Crystal & Theory & Remark & hcp-hollow energy minus fcc-hollow energy [eV] \\
\hline
a single W adatom on one layer of pseudomorphic Ru on Ir(111) & r2SCAN+rVV10 & the added element's arrangement is assumed & -0.454 \\